Simulation summary

At the r2SCAN on HSE06 geometries level, Co_Al in AlN (charge -2, spin 1, about C1 symmetry, nucleus: Al with 4 N at 1.88 to 1.89 Å, 5.02 Å from the atom with the most spin) (remark: the isotropic part lacks core polarization) shows an isotropic ²⁷Al hyperfine coupling a of 3.52 MHz and an axial ²⁷Al hyperfine coupling b (A∥ = a + 2b) of 0.39 MHz.